When a sodium-on-germanium substitution in GeBi2Te4 (R-3m, No. 166) (sublattice concentration 1/4) is calculated with HSE06, the calculated widest gap in the density of states around EF is 1.056 eV and the calculated E_LUMO − E_HOMO is 0.000 eV. As measured, undoped GeBi2Te4 (trigonal, R-3m) has a band gap of 0.19 eV. When MgCdZnSe3 (P3m1, No. 156) is calculated with LDA, the calculated widest gap in the density of states around EF is 0.984 eV and the calculated E_LUMO − E_HOMO is 0.984 eV. We ran r²SCAN on PdTe2O5 (C2/c, No. 15) and found that its calculated widest gap in the density of states around EF is 1.087 eV and its calculated E_LUMO − E_HOMO is 1.087 eV. We ran HSE06 on In substituting for Y in Y2C3N6 (R-3c) (1 in 8) and found that its calculated widest gap in the density of states around EF is 4.676 eV and its calculated E_LUMO − E_HOMO is 4.676 eV. We ran HSE06 on an indium-on-cadmium substitution (site 2 of 5) in Cd5ZnS5Te (Cm, No. 8) (In doping level: 10%) and found that its calculated widest gap in the density of states around EF is 1.086 eV and its calculated E_LUMO − E_HOMO is 0.000 eV. We ran HSE06 on Sr3InRhO6 (R-3c, No. 167) and found that its calculated widest gap in the density of states around EF is 3.313 eV and its calculated E_LUMO − E_HOMO is 3.313 eV. When an iodine-on-sulfur substitution in AlPSSe3 (P1, No. 1) (sublattice concentration 1/8) is calculated with HSE06, the calculated widest gap in the density of states around EF is 1.077 eV, the calculated E_LUMO − E_HOMO is 1.077 eV, the total spin magnetic moment of the cell is 1 μ_B and the largest local magnetic moment (spin contribution) is 0.251 μ_B. We ran HSE06 on a neutral missing phosphorus atom (site 7 of 7) in Ga8P7As (Cm, No. 8) (cell size N_atoms = 32) and found that its calculated widest gap in the density of states around EF is 0.287 eV and its calculated E_LUMO − E_HOMO is 0.000 eV.